Calculated properties

According to r2SCAN meta-GGA, RbTi₂(PO₄)₃ (space group R3̄c) has a strongest infrared line of 970 cm-1, a strongest infrared line's intensity of 6212 km/mol, a total infrared intensity of 29589 km/mol and a highest polar longitudinal frequency of 1217 cm-1. According to r2SCAN and r2SCAN+rVV10, GeSbF₅ (space group P1) (remark: signs depend on the cell's orientation) has a Pockels coefficient (r11) of 2.10 pm/V, a Pockels coefficient (r61) of -1.82 pm/V, a Pockels coefficient (r22) of -1.48 pm/V, a Pockels coefficient (r32) of 1.43 pm/V, a Pockels coefficient (r53) of -1.17 pm/V and a Pockels coefficient (r21) of 1.11 pm/V. At the r2SCAN+rVV10 level, BaY₂Te₄ (space group Cmcm) shows a mean on site force constant (Ba) of 59 N/m, a mean on site force constant (Y) of 97 N/m and a mean on site force constant (Te) of 79 N/m. According to HSE06 hybrid DFT, Na₂SnF₆ (space group P4₂/mnm) has an electronic permittivity of 1.86, a refractive index of 1.36, a birefringence of 0.010, a reflectance below the gap of 0.024 and an electronic polarisability of 6.80 Å³ per formula unit. According to r2SCAN meta-GGA, Ca₃P₄ (space group Fdd2) has a mean on site force constant (Ca) of 80 N/m and a mean on site force constant (P) of 126 N/m. According to HSE06 with spin–orbit coupling, electrons as charge carriers in double perovskite Cs₂NaYF₆ has a highest power factor over relaxation time (with a coefficient of at least 100 microvolt per K, 900 K) of 14 ×10¹⁰ W/(m K² s). According to r2SCAN meta-GGA, Ca₃GaAs₃ (space group Pnma) (300 K) has a frequency below which heat is carried (50%) of 53 cm-1 and a frequency below which heat is carried (90%) of 125 cm-1. According to r2SCAN meta-GGA, Ba2Se3S (space group P1) (remark: signs depend on the cell's orientation) has a second-harmonic coefficient (d11) of 0.62 pm/V, a second-harmonic coefficient (d23) of 0.25 pm/V, a second-harmonic coefficient (d14) of 0.12 pm/V and a second-harmonic coefficient (d33) of 0.05 pm/V.